At the ωB97M-V//r2SCAN+rVV10 level, CH4 adsorbed on hydroxylated α-Al2O3(0001), with 15.3 bridging OH per nm² (coverage 0.73 per nm², intact) (remark: not checked against measurements) shows an adsorption energy (negative if bound) of -0.18 eV.